crystal; symmetry; system; method; substitution energy [eV]
ordered Ge₀.₆₂₅Si₀.₃₇₅; R3m, #160; boron substituting for silicon (B_{Si}) (site 1 of 3), 1 in 12; DFT (PBEsol); 0.94